compound  case  functional  Hirshfeld spin population on each methyl ligand
gaseous MoCp2Me2⁺  doublet, cation of: bis(cyclopentadienyl)dimethylmolybdenum  ωB97X-D3(BJ)  0.03